C21H17N (P-1, triclinic) by HSE06 -> calculated smallest direct band-gap energy Eg,dir 2.84 eV, calculated energy gap including spin-orbit interaction 2.84 eV
NiLiCs2Cl6 (P-3m1, trigonal) by r²SCAN+U+rVV10 -> formation enthalpy -1.66 eV atom⁻¹
Pd2RhGe (Fmmm) by r²SCAN -> Vzz(Rh) 3.83 ×10²¹ V/m², ηQ(Rh) 0.97, Vzz(Ge) -7.86 ×10²¹ V/m², ηQ(Ge) 0.54, magnitude of the Ge quadrupole coupling constant 37.2 MHz, frequency of the uppermost Ge NQR line 6.06 MHz
Cd2OS (Cm, monoclinic) by r²SCAN -> stiffness coefficient c11 113 GPa, stiffness coefficient c12 53.6 GPa, stiffness coefficient c13 57.9 GPa, stiffness coefficient c22 106 GPa, stiffness coefficient c23 56.9 GPa, stiffness coefficient c33 78.2 GPa
Bi2NiLa4 (I4/mmm, tetragonal) by r²SCAN+rVV10 -> shortest La–Ni distance 2.53 Å, shortest La–Bi distance 3.34 Å
InNi2CoN (P4/mmm, tetragonal) by r²SCAN -> bulk modulus B 198 GPa
orthorhombic FeLi3F6 by r²SCAN+U -> avg. Bader vol. (Li) 2.9 Å^3, avg. Bader vol. (Fe) 7.2 Å^3, avg. Bader vol. (F) 14.1 Å^3
RuCrF6 (R-3, rhombohedral) by r²SCAN+U shifted to the HSE06 gap -> long-wavelength refractive index 1.79, high-frequency dielectric constant ε∞ 3.19, real part of the complex refractive index at 589 nm 1.85, birefringence Δn at long wavelengths 0.033, birefringence at 589 nm 0.042, Abbe's number 11